Formula & Case & Theory & Remark & Result \\
\hline
a-SiO$_2$, surface OH number density = 4.1 per nm² & etch step (*O)3Si(OH) + HF(g) + H2O(g) → (*O)3SiF + H2O(g) + H2O(g) (HF replacing OH, with H2O as the proton's relay), site with one Si atom initially bonded to four O atoms (1.59, 1.61, 1.64, 1.65 Å), 1.45 nm² surface cell & ωB97M-V//r2SCAN+rVV10 & not checked against measurements; one patch of a glass that a learned potential made; one site of one small amorphous model; the surface is metastable, as it has a lower form & co-adsorption energy of both molecules before reaction (negative if bound) -1.21 eV; energy change of reaction, separated reactants to products after desorption -0.28 eV; reaction energy from the separated reactants to the adsorbed products, before desorption -0.92 eV; energy required to desorb both product molecules into the gas phase 0.64 eV \\
mono-H-terminated Si(100)-(2×1) (one H bonded to each dimer atom) & etch step (*Si)2(*SiH)Si(OH) + H2O(g) + NH3(g) → (*Si)2Si(OH)2 + *SiH2 + NH3(g) (H2O breaking the Si-Si dimer bond, with NH3 as the proton's relay), 1.18 nm^2 surface supercell & ωB97M-V//r2SCAN+rVV10 with a CCSD(T) cluster correction & not checked against measurements & co-adsorption energy of both molecules before reaction (negative if bound) -0.84 eV; energy change of reaction, separated reactants to products after desorption -1.16 eV; reaction energy from the separated reactants to the adsorbed products, before desorption -1.69 eV; energy to desorb the gaseous product 0.54 eV \\